Simulation summary

| compound | symmetry | functional | cell volume per atom [Å³/atom] |
|---|---|---|---|
| Na6CdS4 (sodium cadmium sulfide) | P6_3mc, hexagonal | PET-OMat-S (machine-learned potential) | 23.4 |